DFT-HSE06 gives the Fe_i-B_Si complex in diamond cubic Si [No. 227] (charge 0, spin 3/2, about C3v symmetry, nucleus: Si with 4 Si at 2.35 to 2.36 Å, 4.62 Å from the atom with the most spin, mean of 3 alike) (remark: the isotropic part lacks core polarization) a ²⁹Si HFC A_xx (principal value of smallest magnitude) of -3.17 MHz, an intermediate-magnitude principal value of the ²⁹Si hyperfine tensor of -3.28 MHz and a ²⁹Si A-tensor eigenvalue of greatest magnitude of -4.58 MHz. DFT-HSE06 predicts that As_N in β-Si3N4 [No. 176] (charge -3, spin 1/2, on the N site with 3 Si at a mean 1.74 Å, about C1 symmetry, nucleus: Si with 3 N at 1.78 to 1.84 Å and 1 As at 2.33 Å, 2.33 Å from the atom with the most spin) (remark: this charge is never the stable one; the isotropic part lacks core polarization) has a ²⁹Si HFC A_xx (principal value of smallest magnitude) of -218 MHz, an intermediate-magnitude principal value of the ²⁹Si hyperfine tensor of -225 MHz and a ²⁹Si A-tensor eigenvalue of greatest magnitude of -275 MHz.